amorphous Te-Se-Si-Ge (27.9 at.% Se, 20 at.% Si and 18 at.% Ge, balance Te) by r²SCAN+D3 (remark: a learned potential made the glass) -> formation energy -0.118 eV/atom
amorphous silicon aluminum oxide (Si0.68Al0.32O1.84) by r2SCAN meta-GGA (remark: a learned potential made the glass) -> formation energy -2.948 eV/atom
amorphous Si94Ti6 oxynitride with 9% N by r2SCAN meta-GGA (remark: a learned potential made the glass) -> formation energy -2.711 eV/atom
amorphous Ge-Se-Te-Si (32.8 at.% Se, 16.2 at.% Te and 11 at.% Si, balance Ge) by r²SCAN+D3 (remark: a learned potential made the glass) -> formation energy -0.0808 eV/atom
amorphous SiYScON (27.5 at.% Si, 6.5 at.% Y, 4.2 at.% Sc, 43.3 at.% O and 18.5 at.% N) by r2SCAN meta-GGA (remark: a learned potential made the glass) -> formation energy -2.512 eV/atom
amorphous Te-Ge-As-Se (18 at.% Ge, 13 at.% As and 12.4 at.% Se, balance Te) by r²SCAN+D3 (remark: a learned potential made the glass) -> formation energy 0.0356 eV/atom
amorphous Se-Ge-Si (24 at.% Ge and 12 at.% Si, balance Se) by r²SCAN+D3 (remark: a learned potential made the glass) -> formation energy -0.268 eV/atom
amorphous Se-Ge-Te (32 at.% Ge and 25.8 at.% Te, balance Se) by r²SCAN+D3 (remark: a learned potential made the glass) -> formation energy -0.0873 eV/atom
amorphous S-As-Ga (15 at.% As and 6 at.% Ga, balance S) by r²SCAN+D3 (remark: a learned potential made the glass) -> formation energy -0.0646 eV/atom
amorphous Ge-Te-Sb-Se-Si (30.8 at.% Te, 14 at.% Sb, 9.2 at.% Se and 6 at.% Si, balance Ge) by r²SCAN+D3 (remark: a learned potential made the glass) -> formation energy 0.0517 eV/atom
amorphous Se-Sb-Si-Ge-Te (25 at.% Sb, 17 at.% Si, 14 at.% Ge and 9.2 at.% Te, balance Se) by r²SCAN+D3 (remark: a learned potential made the glass) -> formation energy -0.0951 eV/atom
amorphous magnesium silicon oxide (Mg0.595Si0.405O1.405) by r2SCAN meta-GGA (remark: a learned potential made the glass) -> formation energy -2.928 eV/atom
amorphous Te-Ge-Se-Sb (18 at.% Ge, 13.1 at.% Se and 9 at.% Sb, balance Te) by r²SCAN+D3 (remark: a learned potential made the glass) -> formation energy 0.00448 eV/atom
amorphous Te-Se-Ge-As (22.1 at.% Se, 18 at.% Ge and 15 at.% As, balance Te) by r²SCAN+D3 (remark: a learned potential made the glass) -> formation energy 0.0132 eV/atom
amorphous aluminum silicon strontium oxide (Al0.52Si0.4Sr0.08O1.66) by r2SCAN meta-GGA (remark: a learned potential made the glass) -> formation energy -3.055 eV/atom
amorphous Ge40Se60 by r²SCAN+D3 (remark: a learned potential made the glass) -> formation energy -0.179 eV/atom
amorphous Te-Sb-As-Se (18 at.% Sb, 13 at.% As and 12.4 at.% Se, balance Te) by r²SCAN+D3 (remark: a learned potential made the glass) -> formation energy 0.0307 eV/atom
amorphous aluminum scandium silicon oxide (Al0.5Sc0.3Si0.2O1.6) by r2SCAN meta-GGA (remark: a learned potential made the glass) -> formation energy -3.245 eV/atom
amorphous Te-Ge-Se-Ga (18 at.% Ge, 13.8 at.% Se and 13 at.% Ga, balance Te) by r²SCAN+D3 (remark: a learned potential made the glass) -> formation energy -0.106 eV/atom
amorphous silicon lanthanum oxide (Si0.76La0.24O1.88) by r2SCAN meta-GGA (remark: a learned potential made the glass) -> formation energy -3.109 eV/atom
amorphous lanthanum silicon tantalum aluminum oxide (La0.44Si0.36Ta0.13Al0.07O1.81) by r2SCAN meta-GGA (remark: a learned potential made the glass) -> formation energy -3.334 eV/atom
amorphous aluminum silicon lanthanum oxide (Al0.5Si0.37La0.13O1.685) by r2SCAN meta-GGA (remark: a learned potential made the glass) -> formation energy -3.122 eV/atom
amorphous Se-Ge-As (37 at.% Ge and 17 at.% As, balance Se) by r²SCAN+D3 (remark: a learned potential made the glass) -> formation energy -0.0869 eV/atom
amorphous lanthanum aluminum silicon titanium oxide (La0.5Al0.38Si0.07Ti0.05O1.56) by r2SCAN meta-GGA (remark: a learned potential made the glass) -> formation energy -3.422 eV/atom
amorphous aluminum lanthanum silicon oxide (Al0.5La0.37Si0.13O1.565) by r2SCAN meta-GGA (remark: a learned potential made the glass) -> formation energy -3.346 eV/atom
amorphous Se-As (24 at.% As, balance Se) by r²SCAN+D3 (remark: a learned potential made the glass) -> formation energy 0.0227 eV/atom
amorphous SiYON (34.1 at.% Si, 2.6 at.% Y, 46.3 at.% O and 17.1 at.% N) by r2SCAN meta-GGA (remark: a learned potential made the glass) -> formation energy -2.369 eV/atom
amorphous Te-Ge-Sb (20 at.% Ge and 19 at.% Sb, balance Te) by r²SCAN+D3 (remark: a learned potential made the glass) -> formation energy 0.00493 eV/atom
amorphous Te-As-Si-Se (39 at.% As, 11.5 at.% Si and 8.4 at.% Se, balance Te) by r²SCAN+D3 (remark: a learned potential made the glass) -> formation energy 0.0505 eV/atom
amorphous SiYMgTaON (17.1 at.% Si, 10.9 at.% Y, 7.8 at.% Mg, 3.1 at.% Ta, 50.7 at.% O and 10.4 at.% N) by r2SCAN meta-GGA (remark: a learned potential made the glass) -> formation energy -2.85 eV/atom
amorphous silicon tantalum oxide (Si0.55Ta0.45O2.225) by r2SCAN meta-GGA (remark: a learned potential made the glass) -> formation energy -2.923 eV/atom
amorphous As40S38.4Se21.6 by r²SCAN+D3 (remark: a learned potential made the glass) -> formation energy -0.0524 eV/atom